Computed values

- InGaZnO4 with an amorphous structure, O atom (bonded to 2 In and 1 Zn; 3.45 Å from the defect) at an O vacancy holding one H (charge +1; as H on metal; the missing O was bonded to 1 In, 2 Ga and 1 Zn; nearest metals Ga at 1.8 Å, Zn at 2.1 Å, In at 2.3 Å, Ga at 2.3 Å and Ga at 3.4 Å): DFT (r2SCAN) (remark: not checked against measurements; a learned potential made the glass; without the cell's charged background, about 0.2 eV higher per unit of positive charge; with the core hole its sign may differ) initial-state O 1s core-level shift (CLS) from the mean O binding energy in the defect-free film -0.60 eV, initial-state O 1s core-level binding energy shift relative to the same atom in the defect-free structure 0.04 eV